Simulation summary

Xe (P63/mmc), at 3 GPa by rVV10 -> hole effective mass (harmonic mean over directions) 0.887 m₀
C2H6Zn (P2_1/c), under 4 GPa pressure by r²SCAN+rVV10 (remark: doubtful) -> hole effective mass (harmonic mean over directions) 1.529 m₀
germane (I-43m), under 1 GPa pressure by optB88-vdW (remark: doubtful) -> hole effective mass (harmonic mean over directions) 0.899 m₀
RuHfBr6 (P-31m) by rev-vdW-DF2 (remark: doubtful) -> hole effective mass (harmonic mean over directions) 5.966 m₀
BaInAlF6 (P312) by PBEsol (remark: doubtful) -> hole effective mass (harmonic mean over directions) 1.980 m₀
Ga2In4Se5S (P3m1), under 4 GPa pressure by GLLB-SC -> hole effective mass (harmonic mean over directions) 0.227 m₀
C5H8Se3 (C2/c) by r²SCAN+D3(BJ) (remark: doubtful) -> hole effective mass (harmonic mean over directions) 1.931 m₀
C8H2I4O4 (C2/m) by r²SCAN+D3(BJ) -> hole effective mass (harmonic mean over directions) 1.683 m₀, shear modulus (VRH average) 5.67 GPa, isotropic Young's modulus in the Voigt–Reuss–Hill (VRH) scheme 14.87 GPa, Poisson's ratio νH in the Hill approximation 0.312
X2-Y2SiO5 (C2/c), -1% biaxial strain in the (001) plane by PBEsol (remark: doubtful) -> hole effective mass (harmonic mean over directions) 1.984 m₀
C8H6Se2 (P2_1/c) by TASK (remark: doubtful) -> hole effective mass (harmonic mean over directions) 3.415 m₀
Hf3Pb2CaO9 (Cmmm), under 3 GPa pressure by vdW-DF-cx (remark: doubtful) -> hole effective mass (harmonic mean over directions) 1.605 m₀
Al5InP6 (C222), -2.25% (001) biaxial strain, out-of-plane dimension fixed by r2SCAN -> hole effective mass (harmonic mean over directions) 0.377 m₀, mean in-plane stress σ∥ (positive = tensile) -4.838 GPa